We ran r2SCAN on HSE06 geometries on a complex of a substitutional sulfur atom and a substitutional magnesium atom in diamond (C) (charge +1, spin 1/2, about C3v symmetry, nucleus: C with 3 C at 1.47 to 1.59 Å and 1 Mg at 1.82 Å, with the most spin, mean of 3 alike) and found that its net spin within the atom's Voronoi cell is 0.174 electrons.

When a complex of an oxygen interstitial and zirconium at the yttrium position in cubic Y<sub>2</sub>O<sub>3</sub> (charge 0, spin 1/2, on the Y site with 6 O at a mean 2.28 Å, about C1 symmetry, nucleus: Zr with 7 O at 2.12 to 2.25 Å, part of the defect, 2.12 Å from the atom with the most spin) is calculated with DFT-HSE06 (remark: this charge is never the stable one; the isotropic part is numerically unsure by about 3 MHz; the isotropic part lacks core polarization), the a<sub>iso</sub>(⁹¹Zr) is 15.0 MHz.

When a Ga atom (bonded to 4 O; to 5 O without the defect; 2.27 Å from the defect) at an O vacancy (charge +2; the missing O was bonded to 1 In and 3 Ga; nearest metals Ga at 1.8 Å, Ga at 2.3 Å, In at 2.8 Å, Ga at 3.2 Å and Ga at 3.5 Å) in amorphous In-Ga oxide (In:Ga = 1:2) is calculated with DFT-r2SCAN (remark: not checked against measurements; a learned potential made the glass; without the cell's charged background, about 0.2 eV higher per unit of positive charge; with the core hole its sign may differ), the initial-state ΔBE(Ga 1s) vs. the Ga mean in the defect-free film is 0.40 eV and the initial-state Ga 1s core-level binding energy shift relative to the same atom in the defect-free structure is 0.09 eV.

When gold at the gallium position in cubic GaAs (charge +1, spin 3/2, about C3v symmetry, nucleus: As with 4 Ga at 2.45 to 2.46 Å, 6.19 Å from the atom with the most spin, mean of 6 alike) is calculated with DD-PBE0 on HSE06 geometries (remark: the ground state is unsure; the isotropic part lacks core polarization), the ⁷⁵As isotropic hyperfine coupling constant a<sub>iso</sub> is 3.06 MHz and the axial component T of the As-75 hyperfine tensor (A∥ = a<sub>iso</sub> + 2T) is 5.51 MHz.